| crystal | method | remark | migration energy of the substitutional zinc–iridium vacancy complex [eV] |
|---|---|---|---|
| zinc diffusing through bulk iridium | RPBE | the same calculation in r2SCAN missed its lab check | 2.33 |